Simulation summary

| Formula | Symmetry | Case | Functional | Result |
|---|---|---|---|---|
| Cd2PSb3Sn2 | C2, #5 | Pb on the Sn site, 1 in 8 | r2SCAN | unit cell dimension a 14.06 angstrom; cell parameter along the b axis 6.461 angstrom; cell parameter along the c axis 6.393 angstrom; average of the 4 shortest interatomic distances from the doping site 2.843 angstrom; per-atom volume change ΔV/V0 0.727 % |
| intermetallic MnFe2Ni5 | C2/m, #12 | Co on the Mn site, 1 in 4 | r2SCAN | unit cell dimension a 7.840 angstrom; cell parameter along the b axis 3.580 angstrom; cell parameter along the c axis 7.200 angstrom; average of the 12 shortest interatomic distances from the doping site 2.504 angstrom; per-atom volume change ΔV/V0 -0.983 % |